First-principles data

We ran GGA-PBEsol on a 2D slab of O6 Os1 Re1 (+0.8% equibiaxial in-plane strain) and found that its calculated energy gap is 0.00 eV.